Simulation summary

CoNiCu [Cm] / PBEsol / magnetization M: 0.71 Bohr magnetons per atom
ordered MnS$_{0.25}$Se$_{0.25}$Te$_{0.5}$ [R3m] / PBE / magnetization M: 2.46 Bohr magnetons per atom